Q: What does r²SCAN give for the (110) surface of ScRh4 (space group I4/m, No. 87) (thickness t = 8.6 Å)?
A: The specific surface energy is 2.69 J/m2.

Task: estimate the CHGNet 0.3.0 (machine-learned potential) result for the (001) surface of YNiO3 (space group Pnma) (5.1 Å film).
Answer: specific surface energy 0.88 J/m2